monoclinic VBr3 (vanadium(III) bromide) [C2/m] (ferromagnetic) was studied in HSE06+D3(BJ), where its largest single-site spin moment (m_max) equals 1.908 μ_B.

Within PBEsol, monoclinic RuIr3Co4 [C2/m] (spin-parallel state) is found to have a largest single-site spin moment (m_max) of 1.220 μ_B, an average DOS within approximately ±0.4 eV of the Fermi level of 1.385 states/eV per atom and a spin polarization ratio near the Fermi energy of -8.09 %.